Calculated properties

Compound & System & Theory & Remark & E$_{rem}$, lowest value among the sites found, any ligands sourced from the surface [eV] \\
\hline
H-terminated Si(110) (one H per top Si atom) with 3.2 HF per nm² adsorbed & removal of one surface atom as SiF2(g), periodic surface cell, 1.25 nm² in area & r²SCAN+rVV10 & not checked against measurements; a rebuilt layer, which a real surface needn't reach; an upper bound & 2.22 \\
initially bare Cu(100), after adsorbing 11.8 H per nm² & removal of one surface atom as Cu(g), 1.01 nm² cell & r²SCAN+rVV10 & not checked against measurements; an upper bound & 4.34 \\